Computed values

According to transition-state theory on HSE06-D3(BJ) on r²SCAN+rVV10 geometries, one Cl2 molecule on free-standing monolayer h-BN with a ten-atom hole (two fused rings) whose 8 rim atoms each carry one H (the relaxed defect's two sides differ, and one is called the upper) (remark: not checked against measurements; the molecule can also react with the sheet; rough, by a factor of ten or more; no tunnelling) has a log10 of the rate of crossing the barrier through the sheet in s⁻¹ (per opening, from the gas at 1 bar, 25 °C) of 0.3 and a log10 of the rate of crossing the barrier through the sheet in s⁻¹ (per opening, from the gas at 1 bar, 400 °C) of 3.2.

At the transition-state theory on HSE06-D3(BJ) on r²SCAN+rVV10 geometries level, one chlorine atom on defect-free free-standing single-layer hexagonal BN (remark: not checked against measurements; bonds of the sheet break open; the atom probably desorbs more easily than it passes; rough, by a factor of ten or more; no tunnelling) shows a log10 of the rate of crossing the barrier through the sheet in s⁻¹ (from where it lands, 25 °C) of -152.8 and a log10 of the rate of crossing the barrier through the sheet in s⁻¹ (from where it lands, 400 °C) of -61.5.

At the transition-state theory on RPBE-D3(0) on r²SCAN+rVV10 geometries level, one CO molecule on freestanding N-doped porous graphene (pore of one missing six-atom ring, 6 substitutional N atoms at the rim) (remark: not checked against measurements; rough, by a factor of ten or more; no tunnelling) shows a log10 of the rate of crossing the barrier through the sheet in s⁻¹ (per opening, from the gas at 1 bar, 25 °C) of -1.3 and a log10 of the rate of crossing the barrier through the sheet in s⁻¹ (per opening, from the gas at 1 bar, 400 °C) of 2.6.

According to transition-state theory on RPBE-D3(0) on r²SCAN+rVV10 geometries, one He atom on free-standing pristine hexagonal bilayer SiO2 (remark: not checked against measurements; rough, by a factor of ten or more; no tunnelling) has a log10 of the rate of crossing the barrier through the sheet in s⁻¹ (per opening, from the gas at 1 bar, 25 °C) of 5.1 and a log10 of the rate of crossing the barrier through the sheet in s⁻¹ (per opening, from the gas at 1 bar, 400 °C) of 6.4.

At the transition-state theory on HSE06-D3(BJ) on r²SCAN+rVV10 geometries level, Se/h-BN (one atom on a free-standing monolayer with a single N vacancy) (the relaxed defect's two sides differ, and one is called the upper) (remark: not checked against measurements; only between two bound sites, not for getting free; leaving the opening costs more; rough, by a factor of ten or more; no tunnelling) shows a log10 of the rate of crossing the barrier through the sheet in s⁻¹ (from where it lands from above, 25 °C) of -43.0 and a log10 of the rate of crossing the barrier through the sheet in s⁻¹ (from where it lands from above, 400 °C) of -12.2.

According to transition-state theory on HSE06-D3(BJ) on r²SCAN+rVV10 geometries, a single CO$_{2}$ molecule on pristine free-standing 2D SiO$_{2}$ (hexagonal bilayer) (remark: not checked against measurements; rough, by a factor of ten or more; no tunnelling) has a log10 of the rate of crossing the barrier through the sheet in s⁻¹ (per opening, from the gas at 1 bar, 25 °C) of -10.2 and a log10 of the rate of crossing the barrier through the sheet in s⁻¹ (per opening, from the gas at 1 bar, 400 °C) of -2.0.

According to transition-state theory on rev-vdW-DF2 on r²SCAN+rVV10 geometries, one Br atom on free-standing monolayer h-BN with a four-atom hole (one N and its three neighbours) whose 6 rim atoms are replaced by O (remark: not checked against measurements; the atom probably desorbs more easily than it passes; rough, by a factor of ten or more; no tunnelling) has a log10 of the rate of crossing the barrier through the sheet in s⁻¹ (from where it lands, 25 °C) of -17.2 and a log10 of the rate of crossing the barrier through the sheet in s⁻¹ (from where it lands, 400 °C) of -1.4.

According to transition-state theory on rev-vdW-DF2 on r²SCAN+rVV10 geometries, one He atom on free-standing graphene with a six-atom hole (one ring) whose 6 rim atoms each carry one H (remark: not checked against measurements; rough, by a factor of ten or more; no tunnelling) has a log10 of the rate of crossing the barrier through the sheet in s⁻¹ (per opening, from the gas at 1 bar, 25 °C) of -1.3 and a log10 of the rate of crossing the barrier through the sheet in s⁻¹ (per opening, from the gas at 1 bar, 400 °C) of 3.3.

According to transition-state theory on HSE06-D3(BJ) on r²SCAN+rVV10 geometries, one F atom on free-standing graphene with a single C vacancy (remark: not checked against measurements; only between two bound sites, not for getting free; rough, by a factor of ten or more; no tunnelling) has a log10 of the rate of crossing the barrier through the sheet in s⁻¹ (from where it lands, 25 °C) of -33.4 and a log10 of the rate of crossing the barrier through the sheet in s⁻¹ (from where it lands, 400 °C) of -7.6.

At the transition-state theory on HSE06-D3(BJ) on r²SCAN+rVV10 geometries level, one Ne atom on free-standing monolayer 1H-WS2 with two S vacancies, one in each face and as close as they can be (remark: not checked against measurements; bonds of the sheet break open; new bonds form within the sheet; rough, by a factor of ten or more; no tunnelling) shows a log10 of the rate of crossing the barrier through the sheet in s⁻¹ (per opening, from the gas at 1 bar, 25 °C) of -105.6 and a log10 of the rate of crossing the barrier through the sheet in s⁻¹ (per opening, from the gas at 1 bar, 400 °C) of -43.2.

At the transition-state theory on HSE06-D3(BJ) on r²SCAN+rVV10 geometries level, one Ne atom on free-standing pristine monolayer 1T-HfS2 (remark: not checked against measurements; bonds of the sheet break open; may not be converged; rough, by a factor of ten or more; no tunnelling) shows a log10 of the rate of crossing the barrier through the sheet in s⁻¹ (per opening, from the gas at 1 bar, 25 °C) of -68.8 and a log10 of the rate of crossing the barrier through the sheet in s⁻¹ (per opening, from the gas at 1 bar, 400 °C) of -27.0.

According to transition-state theory on rev-vdW-DF2 on r²SCAN+rVV10 geometries, one Ar atom on free-standing graphene with a six-atom hole (one ring) (remark: not checked against measurements; rough, by a factor of ten or more; no tunnelling) has a log10 of the rate of crossing the barrier through the sheet in s⁻¹ (per opening, from the gas at 1 bar, 25 °C) of -1.8 and a log10 of the rate of crossing the barrier through the sheet in s⁻¹ (per opening, from the gas at 1 bar, 400 °C) of 2.8.

According to transition-state theory on HSE06-D3(BJ) on r²SCAN+rVV10 geometries, one F atom on free-standing monolayer 1H-MoS2 with O in place of one S of the upper face (remark: not checked against measurements; the atom probably desorbs more easily than it passes; rough, by a factor of ten or more; no tunnelling) has a log10 of the rate of crossing the barrier through the sheet in s⁻¹ (from where it lands from above, 25 °C) of -43.7 and a log10 of the rate of crossing the barrier through the sheet in s⁻¹ (from where it lands from above, 400 °C) of -12.7.

According to transition-state theory on rev-vdW-DF2 on r²SCAN+rVV10 geometries, one He atom on free-standing monolayer h-BN with a four-atom hole (one N and its three neighbours) whose 6 rim atoms each carry one H (remark: not checked against measurements; rough, by a factor of ten or more; no tunnelling) has a log10 of the rate of crossing the barrier through the sheet in s⁻¹ (per opening, from the gas at 1 bar, 25 °C) of 2.0 and a log10 of the rate of crossing the barrier through the sheet in s⁻¹ (per opening, from the gas at 1 bar, 400 °C) of 4.9.

According to transition-state theory on RPBE-D3(0) on r²SCAN+rVV10 geometries, one Xe atom on free-standing graphene with a six-atom hole (one ring) whose 6 rim atoms are replaced by N (remark: not checked against measurements; rough, by a factor of ten or more; no tunnelling) has a log10 of the rate of crossing the barrier through the sheet in s⁻¹ (per opening, from the gas at 1 bar, 25 °C) of -36.1 and a log10 of the rate of crossing the barrier through the sheet in s⁻¹ (per opening, from the gas at 1 bar, 400 °C) of -12.8.

According to transition-state theory on r²SCAN+rVV10, one Ne atom on free-standing graphene with a divacancy (remark: not checked against measurements; rough, by a factor of ten or more; no tunnelling) has a log10 of the rate of crossing the barrier through the sheet in s⁻¹ (per opening, from the gas at 1 bar, 25 °C) of -92.0, a log10 of the prefactor for crossing the barrier through the sheet in s⁻¹ (per opening, from the gas at 1 bar, 25 °C) of 5.2, a log10 of the rate of crossing the barrier through the sheet in s⁻¹ (per opening, from the gas at 1 bar, 400 °C) of -37.5 and a log10 of the prefactor for crossing the barrier through the sheet in s⁻¹ (per opening, from the gas at 1 bar, 400 °C) of 5.6.

According to transition-state theory on RPBE-D3(0) on r²SCAN+rVV10 geometries, one Ar atom on free-standing monolayer 1H-WS2 with two S vacancies, one in each face and as close as they can be (remark: not checked against measurements; bonds of the sheet break open; new bonds form within the sheet; an electronic state is unsure; rough, by a factor of ten or more; no tunnelling) has a log10 of the rate of crossing the barrier through the sheet in s⁻¹ (per opening, from the gas at 1 bar, 25 °C) of -134.8 and a log10 of the rate of crossing the barrier through the sheet in s⁻¹ (per opening, from the gas at 1 bar, 400 °C) of -56.4.

At the transition-state theory on rev-vdW-DF2 on r²SCAN+rVV10 geometries level, one He atom on free-standing monolayer 1H-WS2 with two S vacancies, one in each face and as close as they can be (remark: not checked against measurements; bonds of the sheet break open; rough, by a factor of ten or more; no tunnelling) shows a log10 of the rate of crossing the barrier through the sheet in s⁻¹ (per opening, from the gas at 1 bar, 25 °C) of -73.5 and a log10 of the rate of crossing the barrier through the sheet in s⁻¹ (per opening, from the gas at 1 bar, 400 °C) of -28.9.

At the transition-state theory on r²SCAN+rVV10 level, one Xe atom on free-standing monolayer h-BN with a ten-atom hole (two fused rings) whose 8 rim atoms each carry one H (the relaxed defect's two sides differ, and one is called the upper) (remark: not checked against measurements; rough, by a factor of ten or more; no tunnelling) shows a log10 of the rate of crossing the barrier through the sheet in s⁻¹ (per opening, from the gas at 1 bar, 25 °C) of -4.3, a log10 of the prefactor for crossing the barrier through the sheet in s⁻¹ (per opening, from the gas at 1 bar, 25 °C) of 5.8, a log10 of the rate of crossing the barrier through the sheet in s⁻¹ (per opening, from the gas at 1 bar, 400 °C) of 1.5 and a log10 of the prefactor for crossing the barrier through the sheet in s⁻¹ (per opening, from the gas at 1 bar, 400 °C) of 6.0.

According to transition-state theory on r²SCAN+rVV10, one Ne atom on free-standing monolayer h-BN with a four-atom hole (one N and its three neighbours) whose 6 rim atoms each carry one H (remark: not checked against measurements; rough, by a factor of ten or more; no tunnelling) has a log10 of the rate of crossing the barrier through the sheet in s⁻¹ (per opening, from the gas at 1 bar, 25 °C) of -1.1, a log10 of the prefactor for crossing the barrier through the sheet in s⁻¹ (per opening, from the gas at 1 bar, 25 °C) of 6.0, a log10 of the rate of crossing the barrier through the sheet in s⁻¹ (per opening, from the gas at 1 bar, 400 °C) of 3.1 and a log10 of the prefactor for crossing the barrier through the sheet in s⁻¹ (per opening, from the gas at 1 bar, 400 °C) of 6.3.

At the transition-state theory on RPBE-D3(0) on r²SCAN+rVV10 geometries level, an isolated O atom on a free-standing pristine graphene sheet (remark: not checked against measurements; bonds of the sheet break open; the atom probably desorbs more easily than it passes; rough, by a factor of ten or more; no tunnelling) shows a log10 of the rate of crossing the barrier through the sheet in s⁻¹ (from where it lands, 25 °C) of -76.0 and a log10 of the rate of crossing the barrier through the sheet in s⁻¹ (from where it lands, 400 °C) of -26.5.

At the transition-state theory on rev-vdW-DF2 on r²SCAN+rVV10 geometries level, one Ne atom interacting with a free-standing 1H-MoS$_{2}$ monolayer containing one V_S on its top face (remark: not checked against measurements; rough, by a factor of ten or more; no tunnelling) shows a log10 of the rate of crossing the barrier through the sheet in s⁻¹ (per opening, from the gas at 1 bar, 25 °C) of -132.3 and a log10 of the rate of crossing the barrier through the sheet in s⁻¹ (per opening, from the gas at 1 bar, 400 °C) of -55.3.